{"formula": "platinum", "sg": "Fm-3m, #225", "case": "I bound to a monovacancy, equilibrium vacancies, 1 bar HI + 1 bar H2, compound formation excluded", "xc": "PBEsol on rescaled r2SCAN geometries", "remark": "not checked against measurements; run without spin, though r2SCAN would give the crystal moments", "log10 of the iodine solubility (atoms per host atom) at 100 °C": -33.1, "log10 of the iodine solubility (atoms per host atom) at 400 °C": -20.2, "log10 of the iodine solubility (atoms per host atom) at 800 °C": -14.2}
{"formula": "nickel monoaluminide", "sg": "Pm-3m, #221", "case": "interstitial I (I_i), I on the Al site with the host atom pushed off it, p(I2) = 1 bar, assuming no compound formation", "xc": "RPBE on rescaled r2SCAN geometries", "remark": "not checked against measurements; the lowest interstitial has a host atom off its site, which may take a high barrier to reach; the small cell strains the interstitial, raising its energy", "log10 of the iodine solubility (atoms per host atom) at 100 °C": -126.8, "log10 of the iodine solubility (atoms per host atom) at 400 °C": -71.7, "log10 of the iodine solubility (atoms per host atom) at 800 °C": -46.1}